Calculations on AuGeTe4 (space group C2/m) (-2.4% (010) biaxial strain) with HSE06 hybrid DFT yield an average DOS within approximately ±0.2 eV of the Fermi level of 0.410 states/eV per atom, an E_strain of 5.607 meV/atom and an average in-plane stress (σxx + σyy)/2 (tensile > 0) of -0.840 GPa.
With r2SCAN+D3(BJ)-ATM, we obtain for AuAg3 (space group I4/mmm) (-3% (001) biaxial strain) an average DOS within approximately ±0.2 eV of the Fermi level of 0.244 states/eV per atom, an average electron speed at the Fermi level of 13.69 10⁵ m/s, an E_strain of 11.28 meV/atom and an average in-plane stress (σxx + σyy)/2 (tensile > 0) of -3.761 GPa.
With optB88-vdW, we obtain for α-Sn (space group Fd-3m) (+2% (111) biaxial strain) an average DOS within approximately ±0.2 eV of the Fermi level of 0.114 states/eV per atom, an E_strain of 6.620 meV/atom and an average in-plane stress (σxx + σyy)/2 (tensile > 0) of 1.455 GPa.
Calculations on YPdP (space group P6_3/mmc) with AM05 (remark: doubtful) yield an average DOS within approximately ±0.2 eV of the Fermi level of 0.375 states/eV per atom.
Calculations on Hf2Zr2CN3 (space group P4/mmm) (using the Hf2Nb2CN3 cell parameters) with DFT-LDA yield an average DOS within approximately ±0.2 eV of the Fermi level of 0.259 states/eV per atom.
Calculations on 1T-VSe2 (space group P-3m1) (+0.8% biaxial strain in the (0001) plane) with rVV10 yield an average DOS within approximately ±0.2 eV of the Fermi level of 0.577 states/eV per atom, an average electron speed at the Fermi level of 2.381 10⁵ m/s, a degree of spin polarisation around EF of 21.70 %, a maximum spin magnetic moment on a single atom of 0.918 μB, an E_strain of 0.649 meV/atom and an average in-plane stress (σxx + σyy)/2 (tensile > 0) of 0.728 GPa.
With DFT (PBEsol), we obtain for Mo2PtRh (space group Pmm2) an average DOS within approximately ±0.2 eV of the Fermi level of 0.566 states/eV per atom, an average electron speed at the Fermi level of 5.289 10⁵ m/s, a Hill shear modulus of 168.4 GPa, a Young's modulus (Voigt–Reuss–Hill average) of 426.1 GPa, an unscreened plasma energy averaged over polarisation directions of 5.904 eV and a direction-averaged resistivity scaling figure of merit (ρ0λ) of 8.632 10⁻¹⁶ Ω m².
Calculations on W6SiAs (space group Pm-3) with DFT-LDA yield an average DOS within approximately ±0.2 eV of the Fermi level of 0.504 states/eV per atom.
With DFT-LDA, we obtain for 1T-PdSe2 (space group P-3m1) (under 5 GPa pressure) an average DOS within approximately ±0.2 eV of the Fermi level of 0.417 states/eV per atom.
With PBEsol+SOC, we obtain for L12 TiIr3 an average DOS within approximately ±0.2 eV of the Fermi level of 0.679 states/eV per atom.
Calculations on NbV2SiC4 (space group P3m1) with WC yield an average DOS within approximately ±0.2 eV of the Fermi level of 0.629 states/eV per atom.
Calculations on NbCoGa2 (space group P4/mmm) (-3% uniaxial deformation along [100], cell otherwise fixed) with DFT (PBEsol) yield an average DOS within approximately ±0.2 eV of the Fermi level of 0.514 states/eV per atom, an average electron speed at the Fermi level of 3.914 10⁵ m/s, a degree of spin polarisation around EF of 15.84 %, a maximum spin magnetic moment on a single atom of 0.302 μB, an E_strain of 10.87 meV/atom and a uniaxial stress (tension positive) of -8.789 GPa.